In3TeSeS2 in P1, No. 1 was studied in PBEsol, where its D(E) averaged from about 0.4 eV below to about 0.4 eV above E_F equals 0.222 states/eV per atom and its ΔE relative to the P-1 ordered structure (80% unlike pairs) equals 1.542 meV/atom.